DFT-LDA gives paraelectric thiourea (CH4N2S) (-1.2% uniaxial strain along [001]) a computed smallest direct gap of 3.270 eV.